Computed values

compound, space group, case, theory, lowest E_f(Mg_Zr + Zr_Mg) [eV]
monoclinic Gd2MgZrO6, P21/c, elements: Mg and Zr, DFT-HSE06, 0.63